{"formula": "fluorine substituting for oxygen in amorphous gallium zinc oxide with Ga:Zn = 1:5", "case": "at an O site originally bonded to Zn at 1.88 Å, Zn at 1.90 Å, Ga at 1.98 Å", "xc": "HSE06 (relaxed in HSE06)", "remark": "a learned potential made the glass; not checked against measurements; one site in one model", "Fermi level, counted upwards from the conduction band minimum, at which the ion takes two electrons and parts into a neutral O vacancy and a distant ion (charge +1) [eV]": 0.40}
{"formula": "Cl on O's site in amorphous InGaZnO4 of low density (5.53 g/cm³)", "case": "at an O site originally bonded to Zn at 2.07 Å, In at 2.09 Å, In at 2.15 Å, Zn at 2.17 Å", "xc": "HISS", "remark": "a learned potential made the glass; not checked against measurements; one site in one model; includes a lasting rearrangement of the glass", "Fermi level, counted upwards from the conduction band minimum, at which the ion takes two electrons and parts into a neutral O vacancy and a distant ion (charge +1) [eV]": 0.07}
{"formula": "F on O's site in amorphous In-Ga-Zn oxide (In:Ga:Zn = 3:1:2)", "case": "at an O site originally bonded to In at 2.07 Å, In at 2.13 Å, In at 2.15 Å", "xc": "DFT (r2SCAN)", "remark": "a learned potential made the glass; not checked against measurements; one site in one model; includes a lasting rearrangement of the glass", "Fermi level, counted upwards from the conduction band minimum, at which the ion takes two electrons and parts into a neutral O vacancy and a distant ion (charge +1) [eV]": 1.10}
{"formula": "F on O's site in amorphous In-Ga-Zn oxide (In:Ga:Zn = 4:1:1)", "case": "at an O site originally bonded to In at 2.07 Å, In at 2.10 Å, In at 2.23 Å", "xc": "hybrid DFT (HSE06)", "remark": "a learned potential made the glass; not checked against measurements; one site in one model; includes a lasting rearrangement of the glass", "Fermi level, counted upwards from the conduction band minimum, at which the ion takes two electrons and parts into a neutral O vacancy and a distant ion (charge +1) [eV]": 0.82}
{"formula": "F_O in amorphous In-Ga-Zn-O (In:Ga:Zn = 1:3:2)", "case": "at an O site originally bonded to Ga at 1.87 Å, In at 2.07 Å, In at 2.07 Å", "xc": "DFT (r2SCAN)", "remark": "a learned potential made the glass; not checked against measurements; one site in one model", "Fermi level, counted upwards from the conduction band minimum, at which the ion takes two electrons and parts into a neutral O vacancy and a distant ion (charge +1) [eV]": 0.34}
{"formula": "chlorine substituting for oxygen in amorphous indium zinc oxide with In:Zn = 2:1", "case": "at an O site originally bonded to In at 2.10 Å, In at 2.18 Å, In at 2.26 Å, In at 2.26 Å", "xc": "HSE06 (relaxed in HSE06)", "remark": "a learned potential made the glass; not checked against measurements; one site in one model", "Fermi level, counted upwards from the conduction band minimum, at which the ion takes two electrons and parts into a neutral O vacancy and a distant ion (charge +1) [eV]": 0.69}
{"formula": "chlorine substituting for oxygen in amorphous gallium zinc oxide with Ga:Zn = 1:2", "case": "at an O site originally bonded to Ga at 1.92 Å, Zn at 1.96 Å, Zn at 1.99 Å, Zn at 2.09 Å", "xc": "DD-PBE0", "remark": "a learned potential made the glass; not checked against measurements; one site in one model; includes a lasting rearrangement of the glass", "Fermi level, counted upwards from the conduction band minimum, at which the ion takes two electrons and parts into a neutral O vacancy and a distant ion (charge +1) [eV]": -0.36}
{"formula": "fluorine substituting for oxygen in amorphous indium gallium oxide with In:Ga = 1:5", "case": "mean over sites", "xc": "hybrid DFT (HSE06)", "remark": "a learned potential made the glass; not checked against measurements", "Fermi level, counted upwards from the conduction band minimum, at which the ion takes two electrons and parts into a neutral O vacancy and a distant ion (charge +1) [eV]": 0.39}
{"formula": "fluorine substituting for oxygen in amorphous gallium zinc oxide with Ga:Zn = 1:1", "case": "at an O site originally bonded to Ga at 1.80 Å, Ga at 1.83 Å, Zn at 1.95 Å", "xc": "DD-PBE0", "remark": "a learned potential made the glass; not checked against measurements; one site in one model", "Fermi level, counted upwards from the conduction band minimum, at which the ion takes two electrons and parts into a neutral O vacancy and a distant ion (charge +1) [eV]": -0.39}
{"formula": "F_O in amorphous In-Ga-Zn-O (In:Ga:Zn = 10:1:1)", "case": "at an O site originally bonded to In at 2.09 Å, In at 2.15 Å, In at 2.18 Å", "xc": "HISS", "remark": "a learned potential made the glass; not checked against measurements; one site in one model", "Fermi level, counted upwards from the conduction band minimum, at which the ion takes two electrons and parts into a neutral O vacancy and a distant ion (charge +1) [eV]": 0.69}
{"formula": "fluorine substituting for oxygen in amorphous gallium zinc oxide with Ga:Zn = 2:1", "case": "at an O site originally bonded to Ga at 1.89 Å, Ga at 1.93 Å, Ga at 1.96 Å", "xc": "DFT (r2SCAN)", "remark": "a learned potential made the glass; not checked against measurements; one site in one model; includes a lasting rearrangement of the glass", "Fermi level, counted upwards from the conduction band minimum, at which the ion takes two electrons and parts into a neutral O vacancy and a distant ion (charge +1) [eV]": 0.71}
{"formula": "fluorine substituting for oxygen in amorphous indium zinc oxide with In:Zn = 1:1", "case": "mean over sites", "xc": "DFT (r2SCAN)", "remark": "a learned potential made the glass; not checked against measurements; the sites that gave a value needn't be typical; some of the neutral vacancies are shallow in r2SCAN, and may ionise in a larger cell", "Fermi level, counted upwards from the conduction band minimum, at which the ion takes two electrons and parts into a neutral O vacancy and a distant ion (charge +1) [eV]": 0.89}
{"formula": "chlorine substituting for oxygen in amorphous indium zinc oxide with In:Zn = 1:3", "case": "at an O site originally bonded to In at 2.08 Å, In at 2.11 Å, Zn at 2.15 Å, In at 2.35 Å", "xc": "DD-PBE0", "remark": "a learned potential made the glass; not checked against measurements; one site in one model; includes a lasting rearrangement of the glass", "Fermi level, counted upwards from the conduction band minimum, at which the ion takes two electrons and parts into a neutral O vacancy and a distant ion (charge +1) [eV]": 0.05}
{"formula": "F on O's site in amorphous Ga2O3", "case": "at an O site originally bonded to Ga at 1.86 Å, Ga at 1.94 Å, Ga at 2.05 Å, Ga at 2.08 Å", "xc": "DD-PBE0", "remark": "a learned potential made the glass; not checked against measurements; one site in one model; a lower form of another sort isn't counted", "Fermi level, counted upwards from the conduction band minimum, at which the ion takes two electrons and parts into a neutral O vacancy and a distant ion (charge +1) [eV]": -0.95}
{"formula": "chlorine substituting for oxygen in amorphous indium gallium oxide with In:Ga = 3:1", "case": "mean over sites", "xc": "hybrid DFT (HSE06)", "remark": "a learned potential made the glass; not checked against measurements; the sites that gave a value needn't be typical; some of the neutral vacancies are shallow in r2SCAN, and may ionise in a larger cell", "Fermi level, counted upwards from the conduction band minimum, at which the ion takes two electrons and parts into a neutral O vacancy and a distant ion (charge +1) [eV]": 0.92}
{"formula": "substitutional F at the O site in amorphous In2O3", "case": "at an O site originally bonded to In at 2.12 Å, In at 2.15 Å, In at 2.17 Å, In at 2.47 Å", "xc": "DFT (r2SCAN)", "remark": "a learned potential made the glass; not checked against measurements; one site in one model; includes a lasting rearrangement of the glass", "Fermi level, counted upwards from the conduction band minimum, at which the ion takes two electrons and parts into a neutral O vacancy and a distant ion (charge +1) [eV]": 0.98}
{"formula": "F_O in amorphous In-Ga-Zn-O (In:Ga:Zn = 3:1:1)", "case": "at an O site originally bonded to Zn at 1.91 Å, In at 2.02 Å, In at 2.03 Å", "xc": "hybrid DFT (HSE06)", "remark": "a learned potential made the glass; not checked against measurements; one site in one model", "Fermi level, counted upwards from the conduction band minimum, at which the ion takes two electrons and parts into a neutral O vacancy and a distant ion (charge +1) [eV]": 0.33}
{"formula": "F_O in amorphous In-Ga-Zn-O (In:Ga:Zn = 1:1:4)", "case": "mean over sites", "xc": "HISS", "remark": "a learned potential made the glass; not checked against measurements; the sites that gave a value needn't be typical", "Fermi level, counted upwards from the conduction band minimum, at which the ion takes two electrons and parts into a neutral O vacancy and a distant ion (charge +1) [eV]": 0.31}
{"formula": "Cl_O in amorphous In-Ga-Zn-O (In:Ga:Zn = 5:1:3)", "case": "at an O site originally bonded to Zn at 2.10 Å, In at 2.10 Å, In at 2.12 Å, In at 2.33 Å", "xc": "DD-PBE0", "remark": "a learned potential made the glass; not checked against measurements; one site in one model; includes a lasting rearrangement of the glass", "Fermi level, counted upwards from the conduction band minimum, at which the ion takes two electrons and parts into a neutral O vacancy and a distant ion (charge +1) [eV]": 0.63}
{"formula": "F on O's site in amorphous In-Ga-Zn oxide (In:Ga:Zn = 3:2:1)", "case": "at an O site originally bonded to Ga at 1.84 Å, In at 2.08 Å, In at 2.11 Å", "xc": "DFT (r2SCAN)", "remark": "a learned potential made the glass; not checked against measurements; one site in one model", "Fermi level, counted upwards from the conduction band minimum, at which the ion takes two electrons and parts into a neutral O vacancy and a distant ion (charge +1) [eV]": 0.88}
{"formula": "Cl_O in amorphous In-Ga-Zn-O (In:Ga:Zn = 5:1:6)", "case": "at an O site originally bonded to Zn at 1.90 Å, Zn at 1.93 Å, In at 2.09 Å", "xc": "hybrid DFT (HSE06)", "remark": "a learned potential made the glass; not checked against measurements; one site in one model; a lower form exists; includes a lasting rearrangement of the glass", "Fermi level, counted upwards from the conduction band minimum, at which the ion takes two electrons and parts into a neutral O vacancy and a distant ion (charge +1) [eV]": 0.95}
{"formula": "F on O's site in amorphous In-Ga-Zn oxide (In:Ga:Zn = 2:1:1)", "case": "at an O site originally bonded to Ga at 1.87 Å, In at 2.10 Å, In at 2.25 Å", "xc": "DD-PBE0", "remark": "a learned potential made the glass; not checked against measurements; one site in one model", "Fermi level, counted upwards from the conduction band minimum, at which the ion takes two electrons and parts into a neutral O vacancy and a distant ion (charge +1) [eV]": 0.46}
{"formula": "F_O in amorphous In-Ga-Zn-O (In:Ga:Zn = 4:2:3)", "case": "at an O site originally bonded to Ga at 1.82 Å, Zn at 1.97 Å, Zn at 2.02 Å, In at 2.26 Å", "xc": "HISS", "remark": "a learned potential made the glass; not checked against measurements; one site in one model", "Fermi level, counted upwards from the conduction band minimum, at which the ion takes two electrons and parts into a neutral O vacancy and a distant ion (charge +1) [eV]": 0.33}
{"formula": "F on O's site in amorphous In-Ga-Zn oxide (In:Ga:Zn = 2:1:3)", "case": "at an O site originally bonded to Ga at 1.84 Å, Zn at 2.00 Å, Ga at 2.15 Å, In at 2.18 Å", "xc": "hybrid DFT (HSE06)", "remark": "a learned potential made the glass; not checked against measurements; one site in one model", "Fermi level, counted upwards from the conduction band minimum, at which the ion takes two electrons and parts into a neutral O vacancy and a distant ion (charge +1) [eV]": 0.54}